Computed values

According to DFT (r2SCAN), Rb2CaCd2O4 (C2/m) (at 300 K) has a 50% thermal conductivity accumulation frequency of 46 cm^-1 and a 90% thermal conductivity accumulation frequency of 177 cm^-1.